{"formula": "gas-phase dissociative ionization e⁻ + B(O)Me → BMe + O⁺ + 2 e⁻", "xc": "PBE0-D3(BJ)//ωB97X-D3(BJ)", "remark": "not checked against measurements", "minimum energy thermochemically required for the reaction at 0 K [eV]": 23.10}
{"formula": "dissociative electron attachment to gas-phase AsO2I yielding AsOI⁻ + O", "xc": "PBE0-D3(BJ)//ωB97X-D3(BJ)", "remark": "not checked against measurements", "minimum energy thermochemically required for the reaction at 0 K [eV]": 0.89}
{"formula": "PtO⁺ formation from gas-phase PtOBr (e⁻ + PtOBr → PtO⁺ + Br + 2e⁻)", "xc": "ωB97M-V//ωB97X-D3(BJ)", "remark": "not checked against measurements; a ground state's spin is unsure; spin-contaminated", "minimum energy thermochemically required for the reaction at 0 K [eV]": 12.38}
{"formula": "electron-induced heterolytic cleavage of gas-phase LuO into the Lu cation and the O anion", "xc": "B2GP-PLYP-D3(BJ)//ωB97X-D3(BJ)", "remark": "not checked against measurements", "minimum energy thermochemically required for the reaction at 0 K [eV]": 10.63}